| Formula | Symmetry | Method | Lattice parameter a [Å] | b [Å] | Lattice parameter c [Å] | ρ [g/cm³] | Average distance from each atom to its closest neighbor [Å] | Lattice angle β of the conventional cell [deg] |
|---|---|---|---|---|---|---|---|---|
| monoclinic SrAg2GeS2Se2 | C2 | r2SCAN meta-GGA | 10.48 | 6.946 | 7.124 | 5.129 | 2.449 | 131.7 |